Simulation summary

compound; system; functional; remark; hafnium 4f7/2 ionisation energy referred to the adsorbate-free surface's vacuum level after calibration against a single measured line [eV]
hydroxylated monoclinic HfO2(-111) surface (2.3 terminal OH/nm², 2.3 bridging OH/nm²); "surface Hf atom (bonded to 6 O, and to N of the adsorbate; 1.8 Å below the adsorbate-free surface's top heavy atom; one of 2 alike) beside the adsorbed product of the step O-H* + HfCp(NMe2)3 → O-Hf(C5H5)(NMe2)2* + HNMe2, adsorbate coverage of 0.76 per nm²"; PBEsol ΔSCF on r2SCAN+rVV10 geometries; "its lab check passed, but had no case like this; its calibration, in a metal, may not carry over; the product may have lower forms; less sure for a transition metal in a compound"; 20.97